With r²SCAN+rVV10, we obtain for YVSeS3 (P-1) a C44 of 8.7 GPa, a C55 of 4.7 GPa, a C66 of 12.8 GPa, a C14 of 1.7 GPa, a C15 of -2.5 GPa and a C16 of -8.5 GPa.
With r²SCAN, we obtain for EuNiSi2 (Cmcm) an average Bader charge of Eu of 1.34 e, an average Bader charge of Ni of -0.80 e and an average Bader charge of Si of -0.27 e.
With r²SCAN, we obtain for LaPt2 (P6/mmm) a real relative permittivity (n² − k²) at 633 nm of 18 and an Im(ε) at 633 nm of 24.
With r²SCAN, we obtain for Zr2TiInN (P4/mmm) a reflectivity at 450 nm of 57 %, a reflectivity at 550 nm of 51 %, a reflectivity at 633 nm of 51 % and a reflectivity at 650 nm of 51 %.
With r²SCAN, we obtain for TaNb2Sb (P4_2/mmc) a number of electrons in occupied 5p states per Sb atom of 3.4 and an occupied Sb 5p band center relative to the Fermi level of -4.36 eV.
With r²SCAN, we obtain for PuB2C (R-3m) an ε_2 at 3 eV excluding the intraband (Drude) term of 11 and an ε_2 at 5 eV excluding the intraband (Drude) term of 7.5.
With r²SCAN+rVV10, we obtain for BaPt2Bi2 (I4/mmm) a colour parameter L* of 75, an a* (CIELAB colour) of 4, a yellowness (b*) of 9 and a CIELAB chroma C* of 10.
Calculations on Ba4CrNb3O12 (Im-3m) with r²SCAN+U yield a wavelength of the dip in R(λ) of 750 nm and a reflectivity at the dip of 2 %.